DFT results

Zn2Fe7O12 (I41/amd, no. 141) (element: Fe) was studied in r2SCAN, calibrated, where its isomer shift of ⁵⁷Fe equals 0.54 mm/s.
Ca2FePdO6 (P21/c, no. 14) (element: Fe) was studied in r2SCAN, calibrated, where its isomer shift of ⁵⁷Fe equals 0.11 mm/s.
Fe4AlGe (C2/m, no. 12) (element: Fe) was studied in r2SCAN, calibrated, where its isomer shift of ⁵⁷Fe equals 0.23 mm/s.